First-principles data

| crystal | case | functional | remark | result |
|---|---|---|---|---|
| otherwise H-covered Si(001)-2×1 | band of the Ge-Si stretch of SiH3 bonded to Ge (mixed with the motion of the slab's own bonds; one mode per cell) at the reacting site after the step SiH3Cl(g) → SiH3* + Cl* (at the two atoms of one dimer (bare Ge and bare Ge)), 2.4 nm² cell | DFT (PBEsol) | the product may have lower forms | mean length of the stretching bonds 2.381 Å |
| SiO2 (amorphous, surface OSiMe3: 2.1 nm⁻², surface OH: 2.1 nm⁻²) | band of the antisymmetric Si-O stretch of O bonded to two Si (the 3rd highest in wavenumber of 3 such; one mode per cell), cell area 1.5 nm² | r2SCAN+rVV10 | one small patch, and a learned potential made the glass | mean length of the stretching bonds 1.633 Å; Cartesian force constant between the bond's two atoms (along the bond) 24.2 eV/Å²; share of the named motion in the band 75 % |